Simulation summary

compound; space group; theory; energy of formation [eV per atom]
GeSbF5; P1; r2SCAN+rVV10; -2.35
Ti₆MoCo₅ intermetallic; Cmmm; DFT (r2SCAN); -0.35
scandium cobalt phosphide Sc₆CoP₂; P6̄2m; DFT (r2SCAN); -0.82
V-phase Mg₂Cu₆Al₅; -; DFT (r2SCAN); -0.26
rubidium scandium sulfide RbSc₅S₈; C2/m; DFT (r2SCAN); -2.16
SrLa₄Al₄TiO₁₅; Pmma; DFT (r2SCAN); -3.58
KTl2UI6; R3; r2SCAN+U; -1.16
potassium yttrium copper arsenide KYCu₂As₂; P3̄m1; DFT (r2SCAN); -0.81
Sr₃C₃H₂; Cmcm; DFT (r2SCAN); -0.36
potassium lead iron iodide KPbFe₂I₈; P1; r2SCAN+U+rVV10; -0.61
Dy₃Ir₃Ga₈ intermetallic; Immm; DFT (r2SCAN); -0.75
Ba₂PbYCu₃O₇; Cm; DFT (r2SCAN); -2.01
zinc indium fluoride ZnIn₂F₄; I4/mmm; DFT (r2SCAN); -2.07
Rb₂BrF₇; C2/c; DFT (r2SCAN); -1.79
Ni₃Al₅ intermetallic; C2/c; DFT (r2SCAN); -0.49
Zr₂PdZn intermetallic; I4/mmm; DFT (r2SCAN); -0.39